First-principles data

* Mg<sub>2</sub>Ba (P6<sub>3</sub>/mmc, #194), H at an interstitial site: DFT-r2SCAN change in the cell's net magnetic moment due to a single hydrogen interstitial 0.00 Bohr magnetons
* TlTeS (P2<sub>1</sub>/c, #14): r2SCAN+rVV10 mass density 6.59 g cm⁻³, decomposition energy (negative if stable) 95 meV per atom, cohesive energy 2.80 eV atom⁻¹
* Fe<sub>7</sub>Ta<sub>2</sub> (Fmmm, #69), (001) face: DFT-r2SCAN vacuum work function 4.66 eV
* Zr<sub>2</sub>GeTe (P6<sub>3</sub>/mmc, #194), (10-12) face: DFT-r2SCAN vacuum work function 3.32 eV
* AgCaLi<sub>2</sub> (Pnna, #52): DFT-r2SCAN formation energy per atom -0.15 eV atom⁻¹
* ZnLa<sub>2</sub>O<sub>4</sub> (P4<sub>2</sub>/ncm, #138), (113) face: DFT-r2SCAN E<sub>vac</sub> − E<sub>VBM</sub> 4.33 eV
* TmPd6Bi (P4/mmm): DFT-r2SCAN (remark: 4f moments left out) magnetization M 0.00 μB per atom
* SnLa<sub>3</sub>O<sub>6</sub> (R3, #146): DFT-r2SCAN theoretical minimum direct band gap 3.03 eV
* weberite-type Ag<sub>2</sub>Te<sub>2</sub>O<sub>7</sub>, (001) face: DFT-r2SCAN vacuum work function 6.11 eV
* MgGeTeO<sub>6</sub> (P-31c, #163), neutral vacancy on the O sublattice, O-rich growth conditions: r2SCAN+rVV10 formation energy E<sub>f</sub> 3.34 eV
* Ca<sub>2</sub>PI (R-3m, #166): a search for surface states (r2SCAN) theoretical surface E<sub>g</sub> with a semi-local functional 1.97 eV
* Ti<sub>9</sub>GeO<sub>20</sub> (C2/m, #12): DFT-r2SCAN atomic volume 10.3 Å³ per atom